Crystal & System & Functional & Remark & Hf 4f7/2 BE (vs. E$_{vac}$ of the adsorbate-free surface, one-point calibration to experiment) [eV] \\
\hline
bare m-HfO$_2$(001) surface & surface Hf atom (bonded to 5 O, and to F of the adsorbate; 0.9 Å below the adsorbate-free surface's top heavy atom; one of 3 alike) beside reacted ClF3 (split into ClF (on O) and 2 × F (on Hf)), coverage 0.95 per nm² & HSE06 ΔSCF on r2SCAN+rVV10 geometries & its lab check passed, but had no case like this; the surface is metastable, as it has a lower form; its calibration, in a metal, may not carry over; other products may be lower; less sure for a transition metal in a compound & 22.28 \\